Compound	Functional	Remark	Decadic logarithm of the forward rate coefficient in s⁻¹ at 200 °C	Decadic logarithm of the forward rate coefficient in s⁻¹ at 300 °C	Decadic logarithm of the forward rate coefficient in s⁻¹ at 400 °C	log10 kb (s⁻¹ per site, unit coverages) at 300 °C	log10 of the reactive uptake coefficient per gas-surface collision at T = 300 °C
the reaction SiI3CH3* → CH3* + SiI3* on Si/Ti-terminated Ti5Si3(0001)	harmonic transition-state theory on optB88-vdW//rev-vdW-DF2	the same calculation in rev-vdW-DF2 missed its lab check on barriers; the program warned about an electronic state; it probably has a faster way to split; only an estimate, as no saddle converged; further bonds break past the saddle	9.6	10.4	10.9	-10.0	0.0